Simulation summary

We ran PET-MAD-S 1.6+D3(BJ) (machine-learned potential) on GaVO4 [P1] (remark: without LO-TO splitting) and found that its highest phonon wavenumber at q = 0 (without LO–TO splitting) is 1088 cm^-1.